Simulation summary

PBEsol predicts that tetragonal Ti3Fe4Ga intermetallic [P4/mmm] has a bulk modulus B0 of 210 GPa. PBEsol gives cubic Co8Mn3FeGa4 intermetallic [Pm-3m] a total magnetic moment per atom of 1.08 μB per atom. HISS predicts that orthorhombic Cu3Mo13 intermetallic [Amm2] has a near-Fermi-level density of states (DOS, window half-width ≈ 0.4 eV) of 0.540 states/eV per atom. r2SCAN gives orthorhombic Ta5Fe intermetallic [Cmmm] a total magnetic moment per atom of 0.07 μB per atom.